At the PET-MAD-S 1.6 (machine-learned potential) level, orthorhombic Nb3Mo5 (space group Fmmm) shows a K0 of 156 GPa.

According to GGA-PBEsol, rhombohedral Ti2SbS (space group R3m) has a K0 of 124 GPa.